r2SCAN+rVV10 predicts that a bilayer of WSiGeN4 (N-Si-N-W-N-Ge-N from the bottom) with its upper layer shifted 5/6 of the cell's long diagonal from AbBcBbA AcCbCcA stacking (sites lettered from the bottom, anions in capitals, AbBcBbA BaAcAaB is at 1/3) (remark: not checked against measurements) has a relative energy with respect to AbBcBbA BaAcAaB stacking of 68.97 meV per unit cell, a vdW gap d_vdW (atomic plane to atomic plane) of 3.222 angstrom and an electrostatic potential of the top vacuum region relative to the bottom one of -992.9 mV.